DFT results

- Hf2Nb2CN3 (Pm), (001) in-plane biaxial strain of +1.5%: GGA-PBEsol calculated band-gap energy 0.00 eV
- HfNbCr2Mo4 (P4/mmm), under uniaxial strain of +2% in the [001] direction: r²SCAN volume 15.5 Å^3/atom